Cd6CuInO8 [P-42m]; DFT-PBEsol; unit-cell edge length a: 5.023 Å; c-axis length: 9.812 Å
α-vanadium(V) oxide, substitutional Pb on the vanadium site, 1 of 8 replaced; DFT-r2SCAN; ΔE_sub: 8.02 eV
AsBi2PSc4 [P2/m]; DFT-r2SCAN; unit-cell edge length a: 6.883 Å; cell length b: 3.978 Å; c-axis length: 7.127 Å
Cd4Zn3SeS6 [C2], close pair; DFT-HSE06; unit-cell edge length a: 5.699 Å; cell length b: 40.43 Å; c-axis length: 5.700 Å; minimum Se–Se separation: 3.915 Å